First-principles data

dicobalt carbide (No. 58)
functional: HSEsol
computed band gap: 0.00 eV

W3NbTa2 (No. 166)
functional: r2SCAN+SOC
computed band gap: 0.00 eV

CoLa (No. 194)
functional: HSE06
computed band gap: 0.00 eV

Zn2CuLaSi (No. 44)
functional: AM05
computed band gap: 0.00 eV

NbSeS (No. 12)
functional: rVV10
computed band gap: 0.00 eV

post-perovskite magnesium metasilicate
functional: PBEsol0
computed band gap: 7.73 eV
expt.: MgSiO3 (enstatite, Pbca): band gap = 8.8 eV (300 K, normal-incidence specular reflectance)

MoAsP (No. 26), 1 + 1 superlattice
functional: HSE06
computed band gap: 0.00 eV

AgCu2I2Br2 (Cmm2), 1 + 1 superlattice
functional: WC
computed band gap: 0.00 eV